DFT results

PBEsol on HSE06 geometries gives interstitial O next to interstitial O in alpha-Al2O3 in R-3c (charge +1, spin 1/2, about C1 symmetry, nucleus: Al with 6 O at 1.77 to 2.16 Å, 2.85 Å from the atom with the most spin) (remark: the isotropic part lacks core polarization) an isotropic ²⁷Al hyperfine coupling a of -4.21 MHz and an axial ²⁷Al hyperfine coupling b (A∥ = a + 2b) of 0.84 MHz.
DD-PBE0 on HSE06 geometries gives O on N's site next to a vacancy of N in wurtzite AlN in P63mc (charge +1, spin 1/2, about Cs symmetry, nucleus: Al with 3 N at 1.88 to 1.92 Å, 2.92 Å from the atom with the most spin) (remark: the isotropic part lacks core polarization) an isotropic ²⁷Al hyperfine coupling a of 32.7 MHz and an axial ²⁷Al hyperfine coupling b (A∥ = a + 2b) of 8.39 MHz.